Computed values

orthorhombic Tl2Cu2SnTe4 (Fmm2, orthorhombic) by a search for surface states (r²SCAN+rVV10) (remark: may differ on a face or cut of like energy; a narrow gap among heavy atoms, without spin-orbit coupling) → theoretical extent of unoccupied surface states into the band gap 0.00 eV, theoretical extent of occupied surface states into the band gap 0.01 eV, theoretical energy range of the band gap covered by surface states 0.01 eV
defect chalcopyrite zinc aluminum telluride by a search for surface states (r²SCAN+rVV10) (remark: may differ on a face or cut of like energy) → theoretical extent of unoccupied surface states into the band gap 0.00 eV, theoretical extent of occupied surface states into the band gap 0.58 eV, theoretical energy range of the band gap covered by surface states 0.58 eV
iridarsenite (iridium diarsenide) by a search for surface states (r²SCAN+rVV10) (remark: may differ on a face or cut of like energy) → theoretical extent of unoccupied surface states into the band gap 0.59 eV, theoretical extent of occupied surface states into the band gap 0.00 eV, theoretical energy range of the band gap covered by surface states 0.59 eV
monoclinic Cu2CdSiTe2S2 (C2, monoclinic) by a search for surface states (r²SCAN) → theoretical extent of unoccupied surface states into the band gap 0.00 eV, theoretical extent of occupied surface states into the band gap 0.00 eV, theoretical energy range of the band gap covered by surface states 0.00 eV